Computed values

Compound, Symmetry, System, Theory, Remark, Result
Hf2Zr2C3N, R-3m, "neutral C interstitial, 32-atom cell", PBEsol, -, maximum change in position of a host atom 0.612 Å
GaAlNP, P3m1, -, r2SCAN, -, cell volume per atom 15.3 Å³ per atom
ordered Ge0.125Si0.875, #146, "point defect Sb_Ge, substitution level 1/4", PET-OMat-S (machine-learned potential), -, ΔE_sub 0.43 eV
SnGeSe2, Pmc21, "sheet, 2 layers", HSE06@PBE, doubtful, electron affinity χ 3.10 eV
SiGeN2O, #9, -, HSE03, -, calculated bandgap energy 4.97 eV
L11 PtPd, -, "point defect Cu_Pt, substitution level 1/16", PET-OMAD-S (machine-learned potential), -, ΔE_sub -0.05 eV
TiRuTe, #216, "(110) face, 8.6 Å thick", WC, -, VBM depth below vacuum 4.09 eV
ordered GeS0.5Se0.25Te0.25, #6, -, rev-vdW-DF2, -, E_form -0.25 eV per atom
rutile GeO2, P42/mnm, "(001) surface, 7.2 Å film", PBE0@PBE, -, electron affinity χ 5.76 eV
B2 YCu, -, "(110) face, 9.7 Å thick", PBEsol, -, mean nearest-neighbor separation 2.803 Å; slab thickness between the outermost nuclei 7.403 Å; closest atom–atom distance 2.784 Å
ordered Sb2Se1.5S1.5, #8, -, PBEsol+D3, -, cell volume per atom 24.6 Å³ per atom
GaNbC2, P63mc, "(10-10) surface, 11.9 Å film", PBE, -, surface formation energy 1.64 J/m2
Ti2C, Fd-3m, -, r2SCAN, -, electronic DOS in a window of about ±0.4 eV centered on the Fermi energy 0.503 states/eV per atom
fluorite-type CoSi2, Fm-3m, "(110) surface, 11.3 Å film", PW91, -, electronic DOS in a window of about ±0.2 eV centered on the Fermi energy 0.465 states/eV per atom
InGaAlN3, #8, "point defect Cd_In (site 2 of 2), substitution level 1/6", PBE, doubtful, net spin magnetization integrated over the cell 0.930 μ_B
Al (aluminium), #139, -, LDA, -, electronic DOS in a window of about ±0.4 eV centered on the Fermi energy 0.398 states/eV per atom